Calculations on rock-salt cadmium telluride [Fm-3m] (+0.8% [001] uniaxial strain) with PBEsol yield a theoretical energy gap of 0.00 eV. Experiment gives unstrained CdTe (zincblende, F-43m) a band gap of 1.56 eV (300 K). Calculations on Tc3Si2Te6 [P-31c] (same cell size and shape as Mn3Si2Te6) with HSEsol (remark: doubtful: a missing or small moment may come from starting with too little spin, or none) yield a theoretical energy gap of 0.00 eV. Calculations on Ti3HfC4 [Cmmm] (biaxially strained by -3% in the (001) plane) with PBEsol yield an average DOS within approximately ±0.2 eV of the Fermi level of 0.149 states/eV per atom, an energy difference ΔE with respect to the unstrained lattice of 36.24 meV atom⁻¹ and an average in-plane stress (tensile positive) of -19.08 GPa. With r²SCAN, we obtain for SnSi3O8 [C2] ((001)-plane biaxial strain: +4.5%, cell clamped out of plane) (remark: doubtful: the cells may differ in a second way, such as a distortion that only some of them made, so their differences needn't come from the stated change) a theoretical minimum direct energy gap of 4.375 eV. With PET-OMAD-S (machine-learned potential), we obtain for Zr3ReAl3Si2 [P-62m] (+1% [0001] uniaxial strain) an energy difference ΔE with respect to the unstrained lattice of 0.835 meV atom⁻¹ and an applied uniaxial stress (σ > 0 for tension) of 1.595 GPa. With PBEsol, we obtain for CaGa2Te4 [P-42m] a lowest optical phonon frequency at Γ (imaginary shown as negative) of 39.48 cm-1, an energy at which optical absorption first reaches 10 per micrometre of 2.148 eV, a reflectance at 589 nm of 30.16 %, a n at 589 nm of 3.374, an optical extinction coefficient at a wavelength of 589 nm of 0.440 and a n at 193 nm of 1.577. Calculations on Ir2NiCuAl2 [P4mm] (-2.4% uniaxial strain along [110]) with r²SCAN yield an average DOS within approximately ±0.4 eV of the Fermi level of 0.500 states/eV per atom, an energy difference ΔE with respect to the unstrained lattice of 7.237 meV atom⁻¹ and an applied uniaxial stress (σ > 0 for tension) of -7.362 GPa. With r²SCAN, we obtain for Y2O2Te [I4/mmm] (+2% biaxial strain in the (110) plane, other dimensions held) a mean nearest-neighbour (NN) spacing of 2.501 Å, a shortest Y nearest-neighbour distance of 2.256 Å and a longest Y bond length in the first coordination shell of 2.256 Å. With LDA, we obtain for Ge4SiC5 [R3m] an average DOS within approximately ±0.2 eV of the Fermi level of 0.161 states/eV per atom. With vdW-DF-cx, we obtain for LiAg3 [Pm-3m] a cell volume per atom of 16.3 Å^3/atom. With r²SCAN, we obtain for PbTi3O7 [P2_1/m] (-3% [100] uniaxial strain, lateral dimensions fixed) a mean nearest-neighbour (NN) spacing of 1.905 Å, a shortest O nearest-neighbour distance of 1.753 Å and a longest O bond length in the first coordination shell of 2.213 Å. Calculations on ZnO (zinc(II) oxide) [P3m1] (-1.2% [11-20] uniaxial strain) with r²SCAN yield a hole effective mass (harmonic mean over directions) of 0.593 m₀, a median energy of optical transitions of 7.990 eV, an energy difference ΔE with respect to the unstrained lattice of 0.594 meV atom⁻¹ and an applied uniaxial stress (σ > 0 for tension) of -1.349 GPa. Measurements on unstrained ZnO (P63mc) find a hole mass of 0.59 m_e (overall value). With r²SCAN, we obtain for TiMn4Mo [F-43m] (remark: doubtful: the average over energy may be far from the value at the Fermi level itself, and can even change the other way) an average DOS within approximately ±0.2 eV of the Fermi level of 1.452 states/eV per atom. With MACE-MPA-0 (machine-learned potential), we obtain for In3GaP2Sb2 [Amm2] (remark: without LO-TO splitting) a top zone-centre optical mode of 292 cm-1. With r²SCAN, we obtain for Co2NiPt2 [R3m] a ρ of 14.40 g/cc, a mean nearest-neighbour (NN) spacing of 2.494 Å, a cell parameter a of 4.182 Å, a lattice parameter c of 12.95 Å and an average distance from the Pt site to its 14 nearest neighbors of 2.742 Å. Calculations on MgYPd [Pnma] with MS1 yield a ΔEf of -0.74 eV atom⁻¹.